First-principles data

tetragonal Sn$_{6}$Rh$_{4}$La in I$\bar{4}$2m, (001) slab, 4.8 Å thick by DFT (r2SCAN) => work function φ 4.57 eV
Zr4NbPd3, (110) film, about 7 Å thick, with Ag for the outermost Pd by DFT (PBEsol) => work function φ 4.22 eV
TiFeIrGa in F-43m, (110) surface, 10.5 Å film by DFT (r2SCAN) (remark: doubtful) => work function φ 4.65 eV
monoclinic Au$_{2}$Pd$_{8}$Te in C2/m, (110) slab, 11.6 Å thick by OFR2 => work function φ 4.82 eV